Simulation summary

Q: What does PBEsol give for diaboleite (H4Pb2CuO4Cl2) (-2% equibiaxial strain in (001)) (remark: doubtful)?
A: The total magnetic moment per atom is 0.08 μB/atom.

Q: What does LDA give for ordered W0.25Mo0.75N in P-6m2 (uniaxially strained by +3% along [1-100], zero transverse strain)?
A: The N(E) within ~0.2 eV of E_F is 0.379 states/eV per atom, the strain-induced change in total energy is 17.38 meV per atom and the uniaxial stress (tension positive) is 18.75 GPa.

Task: estimate the PBE+D3 result for AlBSb2 in P-6m2.
Answer: volume 31.5 Å^3/atom

Task: estimate the PBEsol+D3(BJ) result for Zn7S3Se2Te2 in Imm2.
Answer: harmonic mean of the directional hole effective masses 0.362 m₀

Task: estimate the PBE result for ordered Hf0.5Zr0.5GeO4 in Cmm2.
Answer: harmonic mean of the directional hole effective masses 2.014 m₀

Task: estimate the PBE result for ordered PbSe0.5Te0.5 in R-3m.
Answer: frequency of the lowest Γ-point optical mode (negative values denote imaginary frequencies) 22.11 cm^-1

Task: estimate the PBE+D3(BJ) result for Bi5Sb3Se12 in Pm (+1.8% shear strain between [100] and [010]).
Answer: harmonic mean of the directional hole effective masses 2.447 m₀, strain-induced change in total energy 0.754 meV per atom and stress in shear 0.498 GPa

Task: estimate the r²SCAN result for ordered Sc0.75Al0.25N in Pm.
Answer: transverse elastic wave velocity in the polycrystal 4.456 km/s and Debye temperature (elastic) 638.2 K